[MACE-MPA-0 (machine-learned potential)] TiRhCu in I4mm, tetragonal (remark: doubtful: the cell is unstable against strain in DFT): elastic constant C44 = 81.29 GPa, Poisson's ratio νH in the Hill approximation = 0.335
[PET-OMat-S+D3(BJ) (machine-learned potential)] Na₄Ag₂Br₅Cl in Cmmm, orthorhombic: ΔEf = -1.40 eV atom⁻¹
[PBEsol] AgAlSiO₄ in I4̄, tetragonal: wavenumber of the lowest-lying optical phonon at the Brillouin zone centre (negative if imaginary) = 77.03 cm-1, mean clamped-ion dielectric constant = 3.077, zero-frequency electronic refractive index (directional average) = 1.754, birefringence n∥ − n⊥ relative to the optic axis = -0.004
[WC] TaPd₅ in Cmmm, orthorhombic, +0.8% biaxial strain parallel to (010): density of states N(E) averaged over approximately EF ± 0.2 eV = 0.530 states/eV per atom
[PBEsol] SrHfO₃ in Cmcm, orthorhombic, +1.5% biaxial strain parallel to (010): static dielectric constant ε0 = 54.6; vs lab value: unstrained SrHfO3 (Pnma): static permittivity 31 (ceramic, at 1 MHz)
[r2SCAN] BaRuP in P4/nmm, tetragonal: wavenumber of the lowest-lying optical phonon at the Brillouin zone centre (negative if imaginary) = 60.16 cm-1
[r2SCAN+D3(BJ)] RuNO₂F₆ in Cmmm, orthorhombic, at 1.5 GPa: a-axis length = 6.777 Å, unit-cell parameter b = 6.530 Å, lattice constant c = 5.448 Å, ρ = 3.596 g/cm3, ⟨dNN⟩ = 1.638 Å, min. N–1NN distance = 1.114 Å
[HSE06] Al₂In₂PAsSb₂ in Cm, monoclinic, -1.5% uniaxial deformation along [100]: a-axis length = 14.06 Å, unit-cell parameter b = 4.286 Å, lattice constant c = 7.462 Å, ρ = 4.741 g/cm3, ⟨dNN⟩ = 2.534 Å, min. In–1NN distance = 2.544 Å